First-principles data

When CoNiAgSb4 (C2/m) (+1% biaxial strain in the (010) plane, other dimensions held) is calculated with r2SCAN, the density of states within about 0.4 eV of the Fermi level is 0.525 states/eV per atom.
When Rh7Ni5 (Pmm2) is calculated with HSE12s, the density of states within about 0.4 eV of the Fermi level is 0.476 states/eV per atom, the spin polarisation near the Fermi level is -5.92 % and the largest spin moment on one atom is 1.501 μB.
When TiV2NbO8 (P2/m) (at 2.5 GPa) is calculated with r2SCAN, the density of states within about 0.4 eV of the Fermi level is 0.366 states/eV per atom, the spin polarisation near the Fermi level is 96.18 % and the largest spin moment on one atom is 1.434 μB.
When V11Mo (Immm) (+1.5% uniaxial strain along [010]) is calculated with LDA, the density of states within about 0.4 eV of the Fermi level is 1.540 states/eV per atom.
When Y5Si3 (P63/mcm) (on the lattice of Y5Ge3) is calculated with PBEsol, the density of states within about 0.4 eV of the Fermi level is 0.685 states/eV per atom.
We ran AM05 on MnNi3Ga2 (P-3m1) (spins 120° spiral) and found that its density of states within about 0.4 eV of the Fermi level is 0.632 states/eV per atom and its largest spin moment on one atom is 3.263 μB.
When ZrPt4S7Se3 (P3m1) (+1.6% biaxial strain in the (0001) plane) is calculated with revTPSS, the density of states within about 0.4 eV of the Fermi level is 0.123 states/eV per atom.
We ran HSEsol+SOC on Lu2Ir5B4 (Fmmm) and found that its density of states within about 0.4 eV of the Fermi level is 0.205 states/eV per atom.
When Sc3IrZn2 (I4/mmm) is calculated with vdW-DF-cx, the density of states within about 0.4 eV of the Fermi level is 0.602 states/eV per atom.
We ran PBEsol on Ca2MnRh3 (R-3m) and found that its density of states within about 0.4 eV of the Fermi level is 0.781 states/eV per atom and its largest spin moment on one atom is 3.168 μB.
We ran PBEsol on Cu4AsN7 (R3) and found that its density of states within about 0.4 eV of the Fermi level is 0.286 states/eV per atom.
We ran r2SCAN on HfZr5C6 (C2/m) and found that its density of states within about 0.4 eV of the Fermi level is 0.136 states/eV per atom.
We ran PBEsol on Ti5Al3C (P63/mcm) (on the lattice of Zr5Al3C) and found that its density of states within about 0.4 eV of the Fermi level is 1.030 states/eV per atom.
When PuPb (Cmmm) is calculated with PBEsol, the density of states within about 0.4 eV of the Fermi level is 2.785 states/eV per atom, the spin polarisation near the Fermi level is 85.78 %, the shear modulus (Hill average) is 26.87 GPa, the Young's modulus (Hill average) is 70.68 GPa, the highest zone-centre vibration of the computed cell is 117.5 cm⁻¹ and the largest spin moment on one atom is 5.401 μB.
We ran HSE12s on Zr2IrCo (R-3m) (on the lattice of Ti2IrCo) and found that its density of states within about 0.4 eV of the Fermi level is 0.337 states/eV per atom and its largest spin moment on one atom is 1.862 μB.
When Ti4Ir2Co4NiPtAl4 (I-42m) (+2% uniaxial strain along [001], other dimensions held) is calculated with r2SCAN, the density of states within about 0.4 eV of the Fermi level is 0.331 states/eV per atom, the spin polarisation near the Fermi level is 72.74 %, the largest spin moment on one atom is 1.479 μB, the energy relative to the unstrained cell is 4.195 meV/atom and the uniaxial stress, positive in tension is 5.302 GPa.
We ran optPBE-vdW on WRu2Al8 (C2/m) and found that its density of states within about 0.4 eV of the Fermi level is 0.436 states/eV per atom.
When MoSn3S7Te (P3m1) is calculated with MS2, the density of states within about 0.4 eV of the Fermi level is 0.379 states/eV per atom.
When LaCuS3 (R-3c) is calculated with r2SCAN, the density of states within about 0.4 eV of the Fermi level is 0.392 states/eV per atom.
We ran TASK on VAl2Fe (I4/mmm) and found that its density of states within about 0.4 eV of the Fermi level is 0.554 states/eV per atom, its spin polarisation near the Fermi level is -6.58 % and its largest spin moment on one atom is 2.480 μB.
We ran rev-vdW-DF2 on TaWMo2S8 (Cm) and found that its density of states within about 0.4 eV of the Fermi level is 0.280 states/eV per atom.
When ordered NiSe1.5S0.5 (C2/m) (+1.5% biaxial strain in the (010) plane) is calculated with LDA, the density of states within about 0.4 eV of the Fermi level is 0.496 states/eV per atom.
When Cr3MnSe8 (R-3m) is calculated with vdW-DF2, the density of states within about 0.4 eV of the Fermi level is 0.515 states/eV per atom, the spin polarisation near the Fermi level is 63.64 % and the largest spin moment on one atom is 2.961 μB.
We ran HSE06 on TiCr2AlC2 (P63/mmc) (-1% uniaxial strain along [0001]) and found that its density of states within about 0.4 eV of the Fermi level is 0.260 states/eV per atom, its spin polarisation near the Fermi level is 19.50 % and its largest spin moment on one atom is 2.125 μB.